Crystal; Symmetry; System; Theory; Remark; Surface energy [J/m²]
Ta₆RhPt₅ intermetallic; #71; (001) surface, film 11.8 angstroms in thickness; HSE06 hybrid DFT; doubtful: it includes the strain energy of another functional's geometry; 2.89
SrPb₂F₆ (strontium lead fluoride); #71; (110) surface, film 10.1 angstroms in thickness; PET-MAD-S 1.6 (machine-learned potential); -; 0.34
ZrIr2Si; Cmcm; (001) surface, 3.4 Å film; HSE06 hybrid DFT; doubtful: it includes the strain energy of another functional's geometry; 3.23
RbKCdO₂ (rubidium potassium cadmium oxide); #107; (110) surface, film 11.3 angstroms in thickness; r2SCAN meta-GGA; -; 0.19
ZnSiO3; R3m; (11-20) surface, 6.3 Å film; rigid-ion Morse (force field); -; 0.28
MgTaN₂ (magnesium tantalum nitride); #141; (101) surface, film 3.8 angstroms in thickness; MACE-MPA-0 (machine-learned potential); -; 1.91
NiCu4; I4/mmm; (101) surface, 9.9 Å film; HISS; doubtful: it includes the strain energy of another functional's geometry; 1.74
MgNiIn intermetallic; #62; (010) surface, film 4.3 angstroms in thickness; HSE06 hybrid DFT; doubtful: it includes the strain energy of another functional's geometry; 0.89
In₂TeS₄(100) surface; #87; film 7.3 angstroms in thickness; r2SCAN meta-GGA; -; 0.22
InGaS2; P21/m; (010) surface, 9.2 Å film; vdW-DF3-opt1; doubtful: it includes the strain energy of another functional's geometry; 0.36
CdSnHg₂Se₄ (cadmium tin mercury selenide); #31; (010) surface, film 15.0 angstroms in thickness; r2SCAN meta-GGA; -; 0.14
Rh₂ZnGe (rhodium zinc germanide); #225; (110) surface, film 8.4 angstroms in thickness; HSE12s; doubtful: it includes the strain energy of another functional's geometry; 1.34
CrAs2; Cmc21; (110) surface, 8.8 Å film; PET-OMat-S (machine-learned potential); -; 1.11
HfPt₂Cu intermetallic; #139; (100) surface, film 4.0 angstroms in thickness; HSE06 hybrid DFT; doubtful: it includes the strain energy of another functional's geometry; 2.20
RbCaBrI2; P21/m; (010) surface, 6.9 Å film; HSE06 hybrid DFT; -; 0.19
Ru3Co; P63/mmc; (10-10) surface, 9.1 Å film; r2SCAN meta-GGA; doubtful: it includes the strain energy of another functional's geometry; 2.79
Fe2Co; Fmmm; (001) surface, 17.8 Å film; EAM (force field); -; 1.53
TiAu₉ intermetallic; #12; (010) surface, film 6.0 angstroms in thickness; r2SCAN meta-GGA; -; 1.24
Rh₂ThB₂C(100) surface; #139; film 3.8 angstroms in thickness; r2SCAN meta-GGA; -; 2.14
Sc₄C₂SbTe(11-20) surface; #187; film 3.4 angstroms in thickness; DFT (PBEsol); -; 1.01
CsK₄H₅ (cesium potassium hydride); #12; (110) surface, film 11.5 angstroms in thickness; GAM; doubtful: it includes the strain energy of another functional's geometry; 0.29
BaVF₆ (barium vanadium fluoride); #166; (11-20) surface, film 7.4 angstroms in thickness; MACE-MPA-0+D3(BJ) (machine-learned potential); -; 0.35
HgAs₂ (mercury arsenide); #164; (11-20) surface, film 5.5 angstroms in thickness; PET-OMAD-S+D3(BJ) (machine-learned potential); -; 0.78
YGeS(101) surface; #129; film 10.3 angstroms in thickness; r²SCAN+D3(BJ); -; 1.13